{"compound": "cubic sodium tetrahydridogallate", "space_group": "F-43m, cubic", "method": "PBEsol+D3(BJ)", "lowest optical phonon at the zone centre (negative if imaginary) [cm⁻¹]": -380.0, "mean electronic relative permittivity": 3.663, "long-wavelength refractive index (mean over directions)": 1.914, "birefringence (extraordinary less ordinary index)": 0.000}
{"compound": "monoclinic PdTeO3", "space_group": "P21/m, monoclinic", "system": "under biaxial strain of -0.5% in the (001) plane", "method": "r2SCAN+rVV10", "computed smallest direct gap [eV]": 1.064}
{"compound": "orthorhombic V4NiGa intermetallic", "space_group": "Cmmm, orthorhombic", "method": "HSE06", "volume [Å³ per atom]": 13.0}
{"compound": "tetragonal hafnium germanate", "space_group": "I41/a, tetragonal", "system": "+2.4% biaxial strain in (001), no Poisson relaxation", "method": "PBEsol", "energy relative to the unstrained cell [meV/atom]": 20.99, "mean in-plane stress, positive in tension [GPa]": 12.92}
{"compound": "BaAg2Br8", "space_group": "I422", "method": "SevenNet-l3i5 (machine-learned potential)", "energy of formation [eV per atom]": -0.75}
{"compound": "tetragonal calcium magnesium germanide (CaMgGe)", "space_group": "P4/nmm, tetragonal", "method": "r²SCAN", "remark": "doubtful", "hole mass (harmonic mean over directions) [m_e]": 0.215}
{"compound": "cubic CaMgAg4 intermetallic", "space_group": "F-43m, cubic", "method": "HSE06", "remark": "doubtful: it includes the strain energy of another functional's geometry", "energy of formation [eV per atom]": -0.19}
{"compound": "tetragonal RhCu5 intermetallic", "space_group": "P4/mmm, tetragonal", "method": "r²SCAN", "lattice constant a [Å]": 2.597, "lattice constant c [Å]": 10.60, "density [g/cm³]": 9.772, "mean distance to the nearest neighbour [Å]": 2.526}